## TiMg (No. 221)
r2SCAN results
volume: 18.7 Å³ per atom

## AlBN₂ (No. 187)
HSE06 results
calculated smallest direct gap: 3.683 eV

## Ba2LaCu2BiO7 (Pmm2)
WC results
remark: doubtful
density of states within about 0.4 eV of the Fermi level: 0.195 states/eV per atom

## Mg₃Hf₂O₇ (No. 36), biaxially strained by +4.5% in the (001) plane
vdW-DF-C09 results
calculated band gap: 3.68 eV

## Cu₂SnSiO₄ (No. 8)
rev-vdW-DF2 results
density: 4.598 g/cm³
mean distance to the nearest neighbour: 1.896 Å
lattice constant a: 5.477 Å
lattice constant b: 5.391 Å
lattice constant c: 8.264 Å
β of the conventional cell: 90.09 °

## InAl₂Sb₃ (No. 156)
PET-OMAD-S (machine-learned potential) results
volume: 30.8 Å³ per atom

## wurtzite gallium nitride
PBE results
lowest optical phonon at the zone centre (negative if imaginary): 136.2 cm⁻¹

## ScInN2 (R-3m), +2% biaxial strain in the (0001) plane, other dimensions held
GW (G0W0@PBE) results
calculated smallest direct gap: 2.554 eV

## VCrSe₂ (No. 12), uniaxial [010] strain of +2.4%, laterally clamped
PBE results
magnetic moment: 0.00 μB per atom

## Ga2BP3 (P3m1)
MACE-MPA-0 (machine-learned potential) results
lowest optical phonon at the zone centre (negative if imaginary): 74.35 cm⁻¹

## gamma-germanium telluride (No. 62)
rev-vdW-DF2 results
remark: doubtful
mean distance to the nearest neighbour: 2.908 Å
mean distance from the Te site to its 3 nearest neighbours: 2.920 Å

## InGaAsSb (No. 160)
r2SCAN results
density of states within about 0.2 eV of the Fermi level: 0.074 states/eV per atom

## Ta2ZrN3 (P-62m), on the lattice of Ta2NbN3
PBE results
density of states within about 0.2 eV of the Fermi level: 0.249 states/eV per atom

## AlB₃P₄ (No. 215), ε_[111] = +1.5%, uniaxial
B3PW91 results
calculated smallest direct gap: 2.164 eV

## Ga₂SeS (No. 187), ε_[112̄0] = -2.4%, uniaxial
PET-MAD-S 1.6+D3(BJ) (machine-learned potential) results
volume: 22.5 Å³ per atom

## SbSe3 (P4/mmm), on the lattice of AgSe3
PET-OMAD-S (machine-learned potential) results
elastic constant C44: 3.47 GPa
Poisson's ratio (Hill average): 0.416

## Na₂NiF₆ (No. 225)
PBEsol results
volume: 11.8 Å³ per atom

## ZrSi5N8 (I-4), +1.5% biaxial strain in the (001) plane, other dimensions held
PET-OMAD-S (machine-learned potential) results
energy relative to the unstrained cell: 7.512 meV/atom
mean in-plane stress, positive in tension: 7.421 GPa

## Zn2AsBr (P3m1)
LDA results
remark: without LO-TO splitting
highest zone-center phonon: 252 cm⁻¹

## VMn (No. 221)
SevenNet-l3i5 (machine-learned potential) results
bulk modulus: 234 GPa

## SnSiO₄ (No. 113), at the lattice parameters of SnGeO₄
r2SCAN results
calculated band gap: 1.91 eV

## WMoO₆ (No. 38), biaxially strained by -2% in the (001) plane
PBEsol results
lowest optical phonon at the zone centre (negative if imaginary): 72.26 cm⁻¹

## Mg₂SnSiO₆ (No. 146)
rigid-ion Morse (force field) results
elastic constant C44: 51.62 GPa
Poisson's ratio (Hill average): 0.302
longitudinal speed of sound in a polycrystal: 7.477 km/s
transverse speed of sound in a polycrystal: 3.980 km/s
elastic Debye temperature: 608.2 K

## BiSbTe₃, sheet
HSE06@PBE results
electron affinity: 4.01 eV